First-principles data

We ran r2SCAN meta-GGA on Sc2RhIrAl4 [Amm2] and found that its N(E_F) with SOC is 0.57 per eV per atom and its spin-orbit-corrected cohesive energy E_coh is 5.14 eV atom⁻¹. We ran r2SCAN meta-GGA on tetragonal Ru2WV5 [I4/mmm] and found that its N(E_F) with SOC is 0.62 per eV per atom and its spin-orbit-corrected cohesive energy E_coh is 5.67 eV atom⁻¹. When orthorhombic GaIr2Y6 [Immm] is calculated with r2SCAN meta-GGA, the N(E_F) with SOC is 0.67 per eV per atom. When monoclinic Cu3Pt4Ti2 [C2/m] is calculated with r2SCAN meta-GGA, the N(E_F) with SOC is 0.47 per eV per atom and the spin-orbit-corrected cohesive energy E_coh is 5.28 eV atom⁻¹.